DFT results

When Ca2CdO3 (Immm) is calculated with DFT (r2SCAN), the calculated electronic band gap is 2.73 eV.